Calculated properties

Hg2InGaAl2S8 (P-4); HSE06+D3; calculated least direct gap: 3.02 eV; calculated band gap with spin-orbit coupling: 3.00 eV; density: 4.77 g/cm³; energy above competing phases: 39 meV/atom
YZrSiS2(001) surface (P4/nmm, tetragonal), slab: large; r2SCAN; adsorption energy of H by r2SCAN: 0.23 eV; adsorption energy of CO by r2SCAN: -0.40 eV; adsorption energy of H less that of CO by r2SCAN: 0.63 eV
ScHf8TiN12 (P2/m), (001) surface; r2SCAN; work function: 3.7 eV
Nb35WN18(10-1) surface (Cm, monoclinic); r2SCAN; surface energy: 2.9 J/m2